Ir(111), with a quarter layer of O in fcc hollows (2×2), surface Ir atom (bonded to 9 Ir, and to Al of the adsorbate; 1.2 Å below the adsorbate-free surface's top heavy atom) beside reacted AlMeCl2 (split into AlCl2 (on Ir and O) and CH3 (on O)), coverage 0.98 per nm²; r2SCAN on r2SCAN+rVV10 geometries (remark: other products may be lower); ground-state Bader charge of Ir: -0.61 e; final-state partial charge on Ir from Bader analysis, including the charge of the core hole: -0.72 e